We ran RPBE on MgSiNSb (P3m1) (remark: without LO-TO splitting) and found that its highest optical phonon frequency at Γ is 834 1/cm.